DFT results

full-Heusler Fe₂MnSi was studied in DFT (LDA), where its N(E) within ~0.2 eV of EF equals 1.041 states/eV per atom, its mean Fermi velocity ⟨vF⟩ equals 1.310 10⁵ m/s, its DOS spin polarization near EF equals 95.78 % and its maximum site-projected spin moment equals 2.338 μ_B.
N₃Ti₂Zr (P-3m1) was studied in DFT (PBEsol), where its N(E) within ~0.2 eV of EF equals 0.357 states/eV per atom.